With MS0, we obtain for Mg$_2$Sn$_2$Se$_3$Te in Cm an electron effective mass of 0.28 electron masses.
Calculations on MgCu$_2$SiS$_2$Se$_2$ in C2 with PBEsol yield an electron effective mass of 0.17 electron masses.
With WC, we obtain for K$_2$Ca$_2$AsP in P$\bar{4}$m2 an electron effective mass of 0.22 electron masses.
Calculations on GdCuO2 in P63/mmc with HSE06 yield an electron effective mass of 0.69 electron masses.
With PBEsol, we obtain for CaMg$_2$Sb$_2$ in P$\bar{3}$m1 (+2% (0001) biaxial strain) an electron effective mass of 0.29 electron masses.
Calculations on TaSbO$_5$ in P4/nmm with rMS-RPBEl yield an electron effective mass of 0.42 electron masses.
Calculations on Fr$_2$KYCl$_6$ in Fm$\bar{3}$m with MS1 yield an electron effective mass of 0.41 electron masses.
With optB88-vdW, we obtain for HgZn$_2$CdTe$_4$ in Pm an electron effective mass of 0.03 electron masses.
With r²SCAN+rVV10, we obtain for Zr$_2$TiS$_5$Se in Cm (remark: doubtful) an electron effective mass of 0.73 electron masses.
Calculations on MgBiO3 in R-3 with PBEsol yield an electron effective mass of 0.68 electron masses.
With WC, we obtain for K2Sr2AsP in P-4m2 an electron effective mass of 0.20 electron masses.
Calculations on ZnCu2GeS3Te in Cm, No. 8 with r2SCAN yield an electron effective mass of 0.13 electron masses.
Calculations on MgHgZn$_2$O$_4$ in Pmm2 with r2SCAN yield an electron effective mass of 0.15 electron masses.
Calculations on BiP$_3$O$_4$F$_4$ in P1 with HSE06+D3(BJ) yield an electron effective mass of 0.77 electron masses.
With EV93, we obtain for MgPb$_3$S$_4$ in P3m1 an electron effective mass of 0.63 electron masses.
With rev-vdW-DF2, we obtain for Rb$_2$SrCd$_2$S$_4$ in C2/m an electron effective mass of 0.26 electron masses.
Calculations on PbB$_2$S$_3$F$_2$ in P31m with rVV10 yield an electron effective mass of 1.04 electron masses.
Calculations on K$_6$OTe$_2$ in P$\bar{3}$m1 with mBJ yield an electron effective mass of 0.39 electron masses.
With PBEsol, we obtain for Li$_3$Ta$_2$NbO$_9$ in Cmmm an electron effective mass of 0.42 electron masses.
With AK13, we obtain for Al$_4$PAsSb$_2$ in R3m an electron effective mass of 0.32 electron masses.
Calculations on Sn$_3$S$_4$Se$_2$ in P3m1 with PBEsol+SOC yield an electron effective mass of 0.38 electron masses.
Calculations on RbLiCdO$_2$ in P3m1 with MVS yield an electron effective mass of 0.35 electron masses.
Calculations on Ag2AuGaF6 in C2/m with r²SCAN+SOC yield an electron effective mass of 1.01 electron masses.
Calculations on AuPSe$_4$ in P$\bar{1}$ with LDA (remark: doubtful) yield an electron effective mass of 0.47 electron masses.
With r2SCAN, we obtain for Sr2SiO4 in I4/mmm an electron effective mass of 0.55 electron masses.
With WC, we obtain for Au$_2$ZnSiS$_4$ in I$\bar{4}$2m (remark: doubtful: the gap is so narrow that the bands may be inverted) an electron effective mass of 0.07 electron masses.
With r2SCAN, we obtain for ordered PbS$_{0.75}$Se$_{0.25}$ in Pmmm (remark: doubtful) an electron effective mass of 0.18 electron masses.
With r2SCAN, we obtain for PbTi$_4$O$_9$ in C2 an electron effective mass of 4.05 electron masses.
With HSE06, we obtain for RaCd$_2$P$_2$ in P$\bar{3}$m1 an electron effective mass of 0.10 electron masses.
Calculations on As$_4$Se$_3$SCl$_4$ in Cm with rVV10 yield an electron effective mass of 0.30 electron masses.
Calculations on Pb$_4$GeS$_3$Se$_2$ in I4mm with r2SCAN yield an electron effective mass of 0.30 electron masses.
With vdW-DF, we obtain for GaPOS$_3$ in P1 an electron effective mass of 1.08 electron masses.